DFT results

Mo$_{3}$Ir (space group Pm$\bar{3}$n, no. 223), pressurized to 5 GPa | SCAN | calculated band gap: 0.00 eV [observed: Mo3Ir (Pm-3n) at ambient pressure: band gap 0 eV (a metal, no gap)]
B19 TiAu (space group Pmma, no. 51) | LAK | calculated band gap: 0.00 eV
InAl$_{3}$N$_{4}$ (space group P3m1, no. 156), pressurized to 8 GPa | GW (G0W0 from r2SCAN) | calculated band gap: 2.98 eV
Cs$_{2}$PbCl$_{2}$At$_{2}$ (space group I4/mmm, no. 139), uniaxially strained by -2% along [110] | B3LYP | calculated band gap: 3.45 eV
FePt$_{2}$Hg (space group P4/mmm, no. 123), cell parameters taken from FePt$_{2}$Zn | HISS | calculated band gap: 0.00 eV
Ta$_{5}$W$_{3}$ (space group Cmmm, no. 65) | WC | calculated band gap: 0.00 eV
InAlS2 (space group C2) | HSE06 | calculated band gap: 1.90 eV
Cs$_{2}$AuBr (space group P4/mmm, no. 123), cell parameters taken from Cs$_{2}$AuCl | r2SCAN | calculated band gap: 2.62 eV